First-principles data

compound, space group, system, theory, remark, result
bulk InF3, R-3c, etch reaction InF3(s) + 3 HNMe2(g) → In(NMe2)3(g) + 3 HF(g), rev-vdW-DF2//r2SCAN+rVV10, only r2SCAN+rVV10 has a lab check's verdict, "overall reaction energy, normalised to the number of atoms removed 4.55 eV"
gaseous SnH(OH)2, -, name: hydridodihydroxotin, binary-encounter-Bethe (BEB) theory on Hartree-Fock orbitals with an ωB97M-V threshold, not checked against measurements, total electron-impact ionization cross section Q_ion(10 eV) 0.158 Å²; total electron-impact ionization cross section Q_ion(12 eV) 0.387 Å²; total electron-impact ionization cross section Q_ion(15 eV) 1.03 Å²; total electron-impact ionization cross section Q_ion(20 eV) 2.60 Å²; total electron-impact ionization cross section Q_ion(30 eV) 4.96 Å²; total electron-impact ionization cross section Q_ion(50 eV) 6.91 Å²
amorphous HfO2 with 6.7 OH per nm², -, "reaction Ru(tmm)(CO)3 → Ru(tmm)(CO)2* + CO (Ru(tmm)(CO)3 = tricarbonyl(trimethylenemethane)ruthenium) at a full inhibitor layer of aniline (bound by aniline + OH* → C6H6N* + H2O; 4.2 per nm²), 1.19 nm² cell, gas at 10 Pa", transition-state theory on HSE06-D3(BJ)//r2SCAN+rVV10, "not checked against measurements; a surface atom is drawn up, over an unknown barrier; from a constrained structure, not a true saddle; one patch of a glass that a learned potential made; with estimated vibrations", "kB T² d ln k/dT for the reaction from the adsorbed state at 250 °C 3.72 eV; lg(k/s⁻¹) for the reaction starting from the adsorbed state, 250 °C -22.6; log10 γ (γ = reaction probability per collision) at 250 °C -36.1"
α-quartz silicon dioxide, -, "Vac_O-S_O complex, total magnetic moment 1 μB for q = +1 and 0 μB for q = 0, metastable configuration at q = +1", DD-r2SCAN + one-dimensional multiphonon theory with HSE06 coupling, "one charge is never the lowest (negative U); from an extrapolated curve; depends on where the coupling is taken; such values missed their lab check badly, and real capture can be far faster", σp(T = 300 K) for direct multiphonon capture of a hole at a defect of charge 0 2.3e-22 cm²
transition state for diffusion of N into the Si-terminated MnP-type RhSi(011) surface, -, "axes b < a < c, 1.3 N atoms/nm², between its most stable site up to 2.15 Å deep and that 2.15 to 4.3 Å deep", rev-vdW-DF2, "a whole plane shifted sideways, so it may depend on the slab's size", lower of the two N vibrational frequencies perpendicular to the path (host atoms fixed) 503 cm⁻¹; upper transverse-mode frequency of nitrogen in the rigid-lattice approximation 569 cm⁻¹
organosilicate glass (SiCOH) with two methyl groups to three Si (modelled as Si27C18O45H54), -, "reaction Si-O + NH3 → Si-NH2 + H-O of one molecule with one Si-O bond, at one 1.63 Å bond picked as typical, with the attacked Si bonded to 3 O and 1 C, and the leaving O to 2 Si at an angle of 148° to the bond", r2SCAN on r2SCAN+rVV10 geometries, not checked against measurements; the glass is a bond-switching model, reactant complex energy with respect to the isolated molecule and the empty glass 0.02 eV
gaseous Ir(MeCp)(C2H4), -, name: (ethylene)(methylcyclopentadienyl)iridium, binary-encounter-Bethe (BEB) theory on Hartree-Fock orbitals with an ωB97M-V threshold, not checked against measurements; Hartree-Fock's electronic state may differ from DFT's, total electron-impact ionization cross section Q_ion(8 eV) 0.277 Å²; total electron-impact ionization cross section Q_ion(10 eV) 0.969 Å²; total electron-impact ionization cross section Q_ion(12 eV) 2.42 Å²; total electron-impact ionization cross section Q_ion(15 eV) 5.01 Å²; total electron-impact ionization cross section Q_ion(20 eV) 10.2 Å²; total electron-impact ionization cross section Q_ion(30 eV) 17.7 Å²
"aqueous SiH2(GeH3)-GeH3 + NH3 reaction (Si–Ge cleavage, SiGe cluster model)", -, "with 3 extra water molecules treated explicitly, 1 mol L⁻¹ etchant, direct pathway involving no adduct", B3LYP-D4/C-PCM, this method missed its lab check; ωB97M-V's barriers for Ge and SiGe are far above those from measured etch rates, Gibbs free energy increase at 25 °C between the two points that define the ωB97M-V barrier 121.3 kJ mol⁻¹